Calculated properties

crystal	symmetry	system	functional	remark	result
intermetallic TaMo₂Ni	R-3m	-	vdW-DF-cx	-	density of states N(E) averaged over approximately E_F ± 0.2 eV 0.943 states/eV per atom; average band velocity magnitude at E_F 3.922 10⁵ m/s
intermetallic Ru₂CoAl₃	P4/mmm	-	LAK	-	density of states N(E) averaged over approximately E_F ± 0.2 eV 0.595 states/eV per atom
L12 Pd₃Pb	-	-	AM05	-	density of states N(E) averaged over approximately E_F ± 0.2 eV 0.345 states/eV per atom; average band velocity magnitude at E_F 2.055 10⁵ m/s
cadmium molybdenum nitride CdMoN₂	P6₃mc	uniaxial strain ∥ [0001]: -1.5%, transverse dimensions constant	r2SCAN	-	density of states N(E) averaged over approximately E_F ± 0.2 eV 0.126 states/eV per atom; strain energy 3.811 meV per atom; uniaxial stress (tension positive) -6.934 GPa
WTiS₂Se₂	P-6m2	-1.2% isotropic strain within the (0001) plane	rev-vdW-DF2	doubtful: the average over energy may be far from the value at the Fermi level itself, and can even change the other way	density of states N(E) averaged over approximately E_F ± 0.2 eV 0.403 states/eV per atom
In₂AsB₂P₅	I-4m2	-	HSE06	-	density of states N(E) averaged over approximately E_F ± 0.2 eV 0.388 states/eV per atom
Fe5Al3	Im-3m	+2% biaxial strain in the (001) plane, other dimensions held	PBEsol+SOC	-	density of states N(E) averaged over approximately E_F ± 0.2 eV 1.072 states/eV per atom; maximum atom-resolved spin moment 2.198 μB; largest single-atom μ_orb (magnitude) 0.049 μB
yttrium oxide Y₃O₂	R-3m	-	LDA	doubtful: the average over energy may be far from the value at the Fermi level itself, and can even change the other way	density of states N(E) averaged over approximately E_F ± 0.2 eV 0.884 states/eV per atom
intermetallic TiPt₇	I4/mmm	+1% isotropic strain within the (001) plane	r2SCAN	-	density of states N(E) averaged over approximately E_F ± 0.2 eV 0.875 states/eV per atom; strain energy 2.713 meV per atom; average of the two in-plane principal stresses (tension taken as positive) 2.951 GPa
gadolinium nickel silicide GdNiSi	I4₁md	-	HISS	-	density of states N(E) averaged over approximately E_F ± 0.2 eV 0.487 states/eV per atom; electron spin polarization in an energy window around E_F 10.69 %; maximum atom-resolved spin moment 7.073 μB
intermetallic Ti₄Mo₃	C2/m	-	PBEsol	-	density of states N(E) averaged over approximately E_F ± 0.2 eV 1.309 states/eV per atom
copper indium antimonide CuIn₃Sb₃	Fmm2	-	PBEsol	-	density of states N(E) averaged over approximately E_F ± 0.2 eV 0.508 states/eV per atom
intermetallic TaTcIrGa	P4₂/mmc	-	optB88-vdW	-	density of states N(E) averaged over approximately E_F ± 0.2 eV 0.146 states/eV per atom
molybdenum cobalt silicide MoCo₃Si₂	P4/mmm	-	r2SCAN	-	density of states N(E) averaged over approximately E_F ± 0.2 eV 0.407 states/eV per atom; electron spin polarization in an energy window around E_F 40.68 %; shear modulus (VRH average) 117.2 GPa; Hill Young's modulus E_H 304.5 GPa; C11 367.2 GPa; C12 178.7 GPa
In2Al2NAs3	Amm2	+4.5% shear strain between [100] and [001]	optB88-vdW	doubtful: the average over energy may be far from the value at the Fermi level itself, and can even change the other way	density of states N(E) averaged over approximately E_F ± 0.2 eV 0.137 states/eV per atom
molybdenum titanium tin sulfide MoTiSnS₆	P3m1	-	rev-vdW-DF2	-	density of states N(E) averaged over approximately E_F ± 0.2 eV 0.234 states/eV per atom